Q: What does PBE0-D3(BJ)//ωB97X-D3(BJ) give for the reactant complex of the gas-phase abstraction Pt(MeCp)(CH3)3 + OH → Pt(MeCp)(CH2)(CH3)2 + H2O (spin-1/2 state) (remark: not checked against measurements)?
A: The enthalpy at 298 K relative to the separated reactants is -18.7 kJ/mol.

Task: estimate the BEEF-vdW on rescaled rev-vdW-DF2 geometries result for Rh(100) with one top-layer Rh atom replaced by Sn (remark: the same calculation in rev-vdW-DF2 missed its lab check on pure metals).
Answer: substitution energy (Sn taken from solid α-Sn, Rh returned to solid Rh) -1.95 eV and segregation energy (from the like site 3.7 Å deep, negative if this site is favored) -1.38 eV

Q: What does HSE06-D3(BJ)//r²SCAN+rVV10 give for the reaction Hf(NMe2)4 → Hf(NMe2)3* + NMe2* (Hf(NMe2)4 = tetrakis(dimethylamido)hafnium) on monoclinic ZrO2(-111), hydroxylated (4.5 bridging OH per nm²) (1.33 nm² periodic slab model) (remark: not checked against measurements)?
A: The reaction energy (from the separated reactants to the adsorbed products) is -2.82 eV.

Task: estimate the PBEsol ΔSCF on r²SCAN+rVV10 geometries result for a surface Ru atom (bonded to 6 Al and 4 Ru, and to Cl of the adsorbate; 0.2 Å above the adsorbate-free surface's top heavy atom; one of 4 alike) beside intact adsorbed NbCl5 on RuAl(110) (clean surface) (coverage = 1.00/nm2) (remark: its lab check passed, but had no case like this; at best metastable, as a reacted form is lower).
Answer: core-level Ru 3d5/2 binding-energy shift (relative to the substrate's own line) 0.28 eV

Task: estimate the DFT (r2SCAN) result for Cu substituting for Re at the I2 intrinsic stacking fault on (0001) in Re (P63/mmc) (remark: this method missed its lab check).
Answer: change in the fault energy per 1% of sites (estimated for a dilute random solution) 12.9 mJ/m²

Q: What does DFT (PBEsol) give for polar orthorhombic (Pca21) HfO2 with Ce on 6.25% of the cation sites (stress-free, one quasi-random Hf30Ce2O64 cell, single domain, axis 1 the long one and 3 along the polarization as counted from fluorite) (remark: not checked against measurements)?
A: The elastic constant C11 is 377 GPa, the elastic constant C22 is 390 GPa, the elastic constant C33 is 380 GPa, the elastic constant C23 is 133 GPa, the elastic constant C13 is 119 GPa and the elastic constant C12 is 152 GPa.

Q: What does HSE06 (partly with r²SCAN force constants) + T-matrix and Boltzmann transport give for P at the N position in GaN (uncharged defects, mean over crystal directions) (remark: the same calculation in r2SCAN missed its lab check)?
A: The threshold defect concentration (lowering the lattice thermal conductivity at 300 K by 10%) is 1.8e+19 cm⁻³ and the threshold defect concentration (lowering the lattice thermal conductivity at 300 K by 50%) is 3.2e+20 cm⁻³.

Q: What does r²SCAN with semicore states give for an O atom (bonded to 2 In and 1 Ga at 1.86 to 2.16 Å) in low-density a-InGaZnO4 model with ρ = 5.24 g·cm⁻³ (pristine structure from quench run 6) (remark: such values missed their lab check; a learned potential made the glass)?
A: The quadrupole coupling C_Q of ¹⁷O is 4.26 MHz.

Q: What does RPBE//r²SCAN+rVV10 give for the reaction Ge2H6(g) → GeH3* + GeH3* (dissociative adsorption; GeH3 goes to the Si atom and GeH3 to the Ge atom) at the two atoms of one dimer (bare Si and bare Ge) on Si(001)-(2×1) with all other surface sites capped by H (2.36 nm² simulation cell) (remark: not checked against measurements)?
A: The adsorption energy before reaction (negative if bound) is 0.05 eV and the reaction energy (from the separated reactants to the product, at the best site found) is -1.54 eV.

Task: estimate the rev-vdW-DF2//r²SCAN+rVV10 result for the reaction O-H* + HfCp(NMe2)3 → O-Hf(C5H5)(NMe2)2* + HNMe2 (HfCp(NMe2)3 = (cyclopentadienyl)tris(dimethylamido)hafnium) at a full inhibitor layer of butyltrihydroxysilane (bound by Si(nBu)(OH)3 + H* → SiC4H11O2* + H2O; 2.8 per nm²) on amorphous SiO2 film surface with an areal OH density of 4.1/nm² (1.45 nm² periodic slab model) (remark: not checked against measurements; one patch of a glass that a learned potential made; the slab has a lower form).
Answer: reaction energy (from the separated reactants to the adsorbed products) 0.41 eV

Q: What does harmonic transition-state theory on r²SCAN+rVV10//rev-vdW-DF2 give for the reaction Cu(hfac)2* → Cu(CF3C(O)CC(CF3)O)(hfac)* + H* on Al-terminated θ-CuAl2(001) precovered with 0.5 hfac per nm² (1.83 nm² cell, hfac: hexafluoroacetylacetonate) (remark: the same calculation in rev-vdW-DF2 missed its lab check on clean surfaces' barriers; an adsorbed state may be short-lived; it may split as it lands; the surface itself rearranges; may be too fast, as any rise to the separated fragments isn't counted)?
A: The log10 of the forward rate constant in s⁻¹ (200 °C) is -14.5, the log10 of the forward rate constant in s⁻¹ (300 °C) is -9.6 and the log10 of the forward rate constant in s⁻¹ (400 °C) is -6.1.

Task: estimate the PBEsol + Boltzmann transport with a constant mean free path result for Pt2ZrIn (Fm-3m) (crystal structure from r2SCAN) (remark: not checked against measurements; the lattice has imaginary phonons at 295 K in one or more functionals).
Answer: transverse orbital magnetoresistance Δρ/ρ (averaged over three axes, with field times mean free path at 100 T nm) 1.5 %, transverse orbital magnetoresistance Δρ/ρ (averaged over three axes, with field times mean free path at 1000 T nm) 47 %, longitudinal orbital magnetoresistance Δρ/ρ (averaged over three axes, with field times mean free path at 100 T nm) 0.97 % and longitudinal orbital magnetoresistance Δρ/ρ (averaged over three axes, with field times mean free path at 1000 T nm) 19 %

Task: estimate the transition-state theory on PBE0-D3(BJ) with Lindemann falloff result for the gas-phase reaction Ir(MeCp)(cod) → IrH(cod) + cyclo[C(CH2)CHCHCHCH] (cod: 1,5-cyclooctadiene) (remark: the same calculation in ωB97M-V missed its lab check on main-group rates; the saddle lies below the separated products).
Answer: log10 of the rate constant in s⁻¹ (300 °C, in 100 Pa of N2) -15.4

Task: estimate the r²SCAN-D4//ωB97X-D3(BJ) result for electron-impact ion-pair formation from gas-phase Sn(OAc) giving Sn⁺ + OAc⁻ (remark: not checked against measurements).
Answer: thermochemical threshold energy at 0 K 8.23 eV

Task: estimate the scalar-relativistic r²SCAN result for an isolated system of one neutral argon atom and one neutral cadmium atom (lowest unrestricted SCF solution located) (remark: spin-contaminated, so the true ground state's may differ).
Answer: net number of unpaired spins (0.4 Å apart) 0.00

Task: estimate the scalar-relativistic r²SCAN result for an isolated system of one neutral strontium atom and one neutral rhenium atom (lowest state found, referenced to the free atoms) (remark: not checked against measurements; lacks spin-orbit coupling, which matters here).
Answer: interaction energy (1.8 Å apart) 5.428 eV, interaction energy (2 Å apart) 1.573 eV, interaction energy (2.2 Å apart) 0.080 eV, interaction energy (2.4 Å apart) -0.498 eV and interaction energy (2.6 Å apart) -0.609 eV

Q: What does r²SCAN+rVV10 give for the reaction Si-O + H2O → Si-OH + H-O of one molecule with one Si-O bond in Si28B6P4O75 glass (a borophosphosilicate with Si, B and P in the atomic proportions 14:3:2) (one bond selected for low E_TS, r = 1.62 Å, CN(attacked Si) = 4 O, CN(leaving O) = 2 Si, θ(Si–O–Si) = 144°) (remark: this method missed its lab check on reaction energies; the glass is a bond-switching model)?
A: The free energy of reaction (each gas at 1 bar, 25 °C) is 0.09 eV, the free energy of reaction (each gas at 1 bar, 400 °C) is 0.70 eV and the free energy of reaction (each gas at 1 bar, 900 °C) is 1.47 eV.

Q: What does transition-state theory on r²SCAN+rVV10 give for the reaction [C2H2N3]* + Ru(EtCp)2 → EtCp* + [C2H2N3]Ru(EtCp)* (Ru(EtCp)2 = bis(ethylcyclopentadienyl)ruthenium) at a full inhibitor layer of 1,2,4-triazole (bound by triazole → C2H2N3* + ½ H2; 5.6 per nm²), less one molecule per cell, on bare TiN(100) (1.78 nm² cell, gas at 10 Pa) (remark: not checked against measurements; a lower path may exist; from a constrained structure, not a true saddle; with estimated vibrations)?
A: The Arrhenius activation energy of the reaction from the adsorbed state (250 °C) is 5.48 eV, the log10 of the prefactor of the reaction from the adsorbed state in s⁻¹ (250 °C) is 13.5, the log10 of the rate constant of the reaction from the adsorbed state in s⁻¹ (250 °C) is -39.3 and the log10 of the reaction probability per collision (250 °C) is -49.8.

Q: What does r²SCAN ΔSCF give for a Zn atom (with a share of the trapped electrons; neighbours O at 1.96 and 2.01 Å; nearest metal Zn at 2.45 Å; 1.54 Å from the defect) at an O vacancy holding one H (charge -1; as H on metal; the missing O was bonded to 1 Ga and 3 Zn; nearest metals Zn at 1.5 Å, Zn at 1.6 Å, Zn at 1.8 Å, Zn at 2.0 Å and Zn at 3.3 Å) in amorphous Ga-Zn oxide (Ga:Zn = 1:2) (remark: not checked against measurements; a learned potential made the glass; metals trap two of the electrons, and in HSE06 such forms are almost never as stable as charge +1; without the cell's charged background, about 0.2 eV higher per unit of positive charge)?
A: The core-level Zn 2p binding-energy shift (relative to its element's mean in the defect-free film) is 0.53 eV.

Task: estimate the rev-vdW-DF2 on r²SCAN+rVV10 geometries result for the reaction Hf-N + HF → Hf-F + H-N of one molecule with one Hf-N bond in amorphous Hf2Si2O5N2 (at one 2.09 Å bond picked for a low transition state, with the attacked Hf bonded to 3 O and 3 N, and the leaving N to 1 Si and 2 Hf at angles of 111° and 122° to the bond) (remark: the same calculation in r2SCAN+rVV10 missed its lab check on reaction energies; a learned potential made the glass; other bonds change too; the search is unsure in glasses with a metal; the molecule falls apart with no barrier; the attacked bond doesn't fully break).
Answer: reaction energy (from the free gas and the empty glass, negative if favourable) -1.51 eV

Q: What does B2GP-PLYP-D3(BJ)//ωB97X-D3(BJ) give for gaseous ZnCl(OSiH3) (name: chloro(siloxo)zinc) (remark: not checked against measurements)?
A: The vertical ionization energy is 11.09 eV, the adiabatic ionization energy is 10.42 eV, the vertical electron affinity is 0.19 eV, the adiabatic electron affinity is 0.99 eV and the anion vertical detachment energy is 2.47 eV.

Q: What does RPBE//rev-vdW-DF2 give for the reaction CH3C(CH2)CH3* → CH3C(CH)CH3* + H* on Ir(111) (remark: not checked against measurements)?
A: The reaction energy (each species adsorbed separately) is -0.15 eV.

Q: What does optB88-vdW//rev-vdW-DF2 give for the surface reaction Si2H6_ads → SiH3SiH2_ads + H_ads on Ru(0001) with 5.9 × 10¹⁴ cm⁻² of preadsorbed O (periodic surface cell of 1.02 square nanometres) (remark: not checked against measurements; an adsorbate has partly split; it may split as it lands)?
A: The reaction energy (each species adsorbed separately) is 0.03 eV.

Q: What does DFT (PBEsol) give for YRh2Ge2 (I4/mmm) (crystal structure from r2SCAN)?
A: The ballistic conductance per area (across the (001) plane) is 0.574 ×10¹⁵ S/m², the ballistic conductance per area (across the (100) plane) is 0.412 ×10¹⁵ S/m², the ballistic conductance per area (across the (110) plane) is 0.401 ×10¹⁵ S/m², the ballistic conductance per area (across the (101) plane) is 0.442 ×10¹⁵ S/m² and the ballistic conductance per area (across the (111) plane) is 0.427 ×10¹⁵ S/m².